Calculated properties

r2SCAN+rVV10 predicts that a neutral Sb atom on Si's site in clean Si(001)-2×1 with a top layer of P (simulation cell of area 2.36 nm²) (remark: this method missed its lab check; a carrier lies partly on the slab's underside; a state is metallic, and so sensitive to the k-mesh) has a segregation energy from the ninth atomic layer to the second atomic layer (negative if favourable) of -0.56 eV, a segregation energy from the ninth atomic layer to the third atomic layer (between the dimer rows) (negative if favourable) of -0.33 eV, a segregation energy from the ninth atomic layer to the fourth atomic layer (between the dimer rows) (negative if favourable) of -0.22 eV, a segregation energy from the ninth atomic layer to the fourth atomic layer (under a dimer row) (negative if favourable) of 0.10 eV and a segregation energy from the ninth atomic layer to the sixth atomic layer (negative if favourable) of -0.03 eV.
r2SCAN+rVV10 gives a neutral C atom on Si's site in clean Si(001)-2×1, calculated in a cell of four dimers (1.18 nm² cell) (remark: this method missed its lab check) a segregation energy from the ninth atomic layer to the second atomic layer (negative if favourable) of -0.24 eV.